First-principles data

amorphous InGaZnO4 (cooled at 3 K/ps), 96 O atoms, defect-free, quenched sample 5; r2SCAN meta-GGA (remark: not checked against measurements; a learned potential made the glass); average initial-state O 1s binding energy shift of the 3 atoms bonded to 1 In and 3 Zn, relative to the average over all O atoms -0.09 eV
amorphous SiO2 with 1.4 free OH per nm², etch step (*O)3Si(OH) + HF(g) + H2O(g) → (*O)2SiF(OH) + *OH + H2O(g) (HF breaking the Si-O back bond, with H2O as the proton's relay), at the Si that starts bonded to O at 1.62, O at 1.63, O at 1.65 and O at 1.66 Å, whose 1.66 Å bond breaks, 1.45 nm² cell; r2SCAN+rVV10 (remark: one patch of a glass that a learned potential made; one site of one small amorphous model; the surface is metastable, as it has a lower form; charges from the smooth valence density); QTAIM charge of the reacting Si atom in the transition state 3.23 e; QTAIM charge of the reacting F atom in the transition state -0.81 e
wurtzite GaN, substitutional B impurity at the Ga site neighboring interstitial H, charge +1, Cs symmetry, atom: the defect's B, with 3 N and 1 H as neighbours; r2SCAN meta-GGA; largest wavenumber from the one-atom partial Hessian (rest of the lattice frozen) 801 1/cm; middle principal Einstein frequency of the atom with the rest of the lattice held fixed 795 1/cm; Einstein wavenumber along the softest principal axis (all other atoms fixed) 671 1/cm
Ga2O3 (amorphous), H atom (no metal; nearest O at 2.28 and 2.31 Å) with the most spin in its sphere at interstitial H (charge 0; as unbonded H; nearest metals Ga at 2.4 Å, Ga at 2.4 Å, Ga at 2.5 Å, Ga at 2.7 Å and Ga at 3.0 Å); LAK on r2SCAN geometries (remark: a learned potential made the glass; this form is never the stable one in HSE06); A_iso(¹H) 1321 MHz; smallest-magnitude principal value of the ¹H hyperfine tensor 1314 MHz; ¹H hyperfine interaction along the principal axis of second-strongest coupling 1322 MHz; principal ¹H hyperfine coupling constant of greatest magnitude 1326 MHz
solid Rh(nbd)(C5H5), molecular crystal, space group C2/c, 8 formula units per primitive cell, hypothetical packing copied from the Co analogue, an ordered model of a disordered crystal; rev-vdW-DF2 (remark: this method missed its lab check on differences between like compounds; this functional's sublimation energies depend on the pseudopotentials); energy of sublimation in the static-lattice approximation 93.0 kJ mol⁻¹; subl. enthalpy (298 K, ΔE_static − 2RT approximation) 88.0 kJ mol⁻¹; negative of the intermolecular contribution to the lattice energy (−U_inter) 93.6 kJ mol⁻¹; ΔE_relax (isolated molecule, crystal geometry → optimized geometry) -0.6 kJ mol⁻¹
the reaction CNH* → NH* + C* on Al/Rh-terminated RhAl(110); rev-vdW-DF2 (remark: not checked against measurements); reaction energy with each species adsorbed separately 0.75 eV
O on Se's site in free-standing monolayer 1T-SnSe2; r2SCAN+rVV10 (remark: not checked against measurements); formation energy for charge state q = 0, with μ_Se from solid Se and the other species referenced to O2 gas -1.42 eV
Si-Ge bond breaking by HF(aq) in SiGe modeled as a Si(GeH3)2(OH)-GeH3 cluster, 3 additional explicit H₂O, etchant at 1 mol L⁻¹, associative reaction path; PBE0-D3(BJ)/SMD//B3LYP-D4 (remark: this method missed its lab check); free energy of the pre-reaction complex with respect to the isolated reactants at 25 °C 15.3 kJ mol⁻¹; relative Gibbs energy of intermediate 1 (adduct, 25 °C, separated reactants = 0) 59.3 kJ mol⁻¹; ΔG of TS2 vs. separated reactants (Si–Ge cleavage, 25 °C) 78.3 kJ mol⁻¹; relative free energy of the bond-cleaved second intermediate bearing a new group on its center (25 °C, sum of isolated reactants set to zero) 67.8 kJ mol⁻¹; ΔG_PC relative to isolated reactants (T = 25 °C) -53.8 kJ mol⁻¹
oxygen vacancy with incorporated nitrogen near the interface between amorphous Al2O3 and the amorphous InGaZnO4 beneath it, 0.7 Å from interface 2 on the amorphous InGaZnO4 side; HISS (remark: one site in one model; a lower structure may be missing; not checked against measurements); nitrogen binding energy (positive when bound, relative to the free atom) for a midgap Fermi level in amorphous InGaZnO4 1.95 eV; E_bind of N (isolated-atom reference, positive = stable against loss of the atom), E_F at the amorphous InGaZnO4 CBM 5.35 eV
the transition state of the gas-phase protolysis SiHCl3 + HCOOH → SiCl3OCHO + H2, singlet path; ωB97X-D3(BJ); H–H bond-forming distance 1.05 Å; Mayer BO (H-H, forming) 0.37
triclinic ordered Hf0.5Zr0.5O2 (P-1), substitutional Ga impurity at the Zr site, ordered phase of the alloy; DD-RSH-CAM (remark: this method missed its lab check); (-1/+1) defect level above the top of the valence band 1.88 eV; (-1/+1) defect level below the bottom of the conduction band 4.64 eV
rutile (TiO2), substitutional F impurity at the O site neighboring a substitutional F impurity at the O site, charge +2, atom: O with 3 Ti at 1.82 to 2.02 Å, 3.9 Å from the defect; r2SCAN ΔSCF (remark: such values missed their lab check); O 1s BE shift vs. pristine crystal 0.28 eV; O 1s initial-state CLS vs. defect-free bulk 0.20 eV; final-state term of the O 1s CLS (referenced to the defect-free bulk) 0.08 eV